Computed values

With r2SCAN meta-GGA, we obtain for VSrHTeO$_{6}$ [P2$_{1}$/c] a maximum phonon frequency of 3203 1/cm, a highest LO phonon frequency at Γ of 3203 1/cm, a first moment of the normalized phonon density of states of 482 1/cm, a Debye temperature Θ$_{D}$ based on the mean phonon frequency ⟨ω⟩ of 925 K, a largest phonon DOS gap of 1911 1/cm and a zero-point energy (ZPE) of 89.7 meV per atom.